DFT results

Compound; Symmetry; Case; Theory; Remark; Result
L12 AuAg3; Pm-3m; -; LAK; doubtful; mean Fermi velocity 11.48 10⁵ m/s
PdNiGe2 (palladium nickel germanide); P2_1/c; under biaxial strain of +3% in the (001) plane; PBE; -; volume 15.6 Å³ per atom
Al3PAs2; I-4m2; -; PBE; -; "lowest optical phonon at the zone centre (negative if imaginary) 92.50 cm⁻¹; mean electronic relative permittivity 9.037; long-wavelength refractive index (mean over directions) 3.006"
CuAlPBr; -; sheet, +1% biaxial strain in its plane; LDA; -; "density of states within about 0.2 eV of the Fermi level 0.578 states/eV per atom; energy relative to the unstrained cell 0.000 meV/atom; mean in-plane stress, positive in tension 0.373 N/m"
ZrSnS3Se; P3m1; -; r2SCAN0; -; calculated band gap 2.04 eV
Pt2SiGe; Pmc21; +0.5% biaxial strain in the (001) plane; PET-OMat-S (machine-learned potential); -; volume 16.1 Å³ per atom
TiSi2O6; C222; -; PBEsol; -; volume 15.9 Å³ per atom
HfSi3O8; C2/m; fixed TiSi3O8 cell; PBE0; -; calculated band gap 6.24 eV